Computed values

According to optB88-vdW, Co1 Fe1 Ni1 Pt1 (space group Pmmm, No. 47) ((010) biaxial strain, ε = -1.6%) has a cell volume per atom of 12 Å³ per atom. According to GGA-PBE, Cd4 S1 Se3 (space group P-43m, No. 215) ((001) biaxial strain, ε = +0.5%) has a theoretical density of 5.156 g/cm^3, a ⟨dNN⟩ of 2.627 Å, a minimum distance from Se to its nearest neighbors of 2.680 Å, a maximum distance from Se to its first-shell neighbors of 2.681 Å and a relative change in the (001) interplanar spacing of -0.706 %.